crystal & space group & case & theory & remark & result \\
\hline
cubic Sc$_7$YN$_8$ & Fm-3m & - & r2SCAN & - & theoretical maximum gap around the Fermi energy 0.341 eV; theoretical energy separation between the highest filled and lowest empty states 0.341 eV \\
tetragonal potassium niobate & - & magnesium substitutional on potassium, 1 of 6 replaced & HSE06 & doubtful: the cell isn't fully relaxed & theoretical maximum gap around the Fermi energy 3.318 eV; theoretical energy separation between the highest filled and lowest empty states 0.000 eV \\
tetragonal InAgMg$_2$Se$_4$ & I-42m & gallium substitutional on indium, 1 of 5 replaced & r²SCANh & - & theoretical maximum gap around the Fermi energy 2.404 eV; theoretical energy separation between the highest filled and lowest empty states 2.404 eV \\
LiAuP2 & C2/m & Sb substituting for P, 5% Sb & HSE06 & - & theoretical maximum gap around the Fermi energy 0.752 eV; theoretical energy separation between the highest filled and lowest empty states 0.752 eV \\
CsCrI3 & Pbcn & Te substituting for I (site 1 of 2), 1 in 24 & HSE06 & doubtful & theoretical maximum gap around the Fermi energy 0.542 eV \\
TiAl2Br8 & C2/c & Si substituting for Al, 1 in 8 & HISS & doubtful & theoretical maximum gap around the Fermi energy 2.347 eV \\
Na2SrO2 & P-3m1 & - & r²SCANh & - & theoretical maximum gap around the Fermi energy 4.163 eV; theoretical energy separation between the highest filled and lowest empty states 4.163 eV \\
tetragonal nickel tantalate (NiTa$_2$O$_6$) & P4$_2$/mnm & ruthenium substitutional on nickel, 1 of 4 replaced & HSE06 & doubtful & theoretical maximum gap around the Fermi energy 2.173 eV \\